Calculated properties

MACE-MPA-0 (machine-learned potential) run on HfZr2Rh2NiAl3 [Amm2, no. 38], (010) face, d_slab = 6.1 Å finished: specific surface energy = 1.8 J/m2
hybrid DFT (HSE06) run on RbCaCO3F [P-6m2, no. 187], (11-20) face, d_slab = 5.1 Å finished: specific surface energy = 0.4 J/m2